Simulation summary

tetragonal SrAu₂P (space group #119) | SevenNet-0 (machine-learned potential) | bulk modulus 66 GPa
monoclinic CdGeO₃ (space group #15), (001) slab, 10.5 Å film | LDA | calculated smallest direct gap 1.242 eV
orthorhombic K₃Ag₂F₇ (space group #68), V_Ag⁰ defect, 24-atom cell | PBEsol | mean outward shift of the defect site's first shell of neighbours 0.182 Å | largest shift of a host atom 0.300 Å
tetragonal Pt₂PdCu₃ (space group #123), Pd_Cu⁰ defect (next to 4 Cu and 8 Pt), 54-atom cell | HSE06 | density of states within about 0.4 eV of the Fermi level 0.491 states/eV per atom
rhombohedral Hf₂V₃Rh (space group #166), neutral antisite vanadium on the hafnium sublattice, 24-atom cell, from the pure elements | optB88-vdW (remark: doubtful: it includes the strain energy of another functional's geometry) | formation energy 1.06 eV
cubic RhPdCuIn (space group #216) | PBEsol | Poisson's ratio (Hill average) 0.354
Ta2Mo2C3 (space group C2/m), (010) surface, 6.2 Å film | PBEsol | surface energy 3.59 J/m²
VBr2 (space group P-3m1), neutral He interstitial, 27-atom cell | LDA (remark: not the ground state) | net spin moment of the cell 27 μB | largest spin moment on one atom 2.626 μB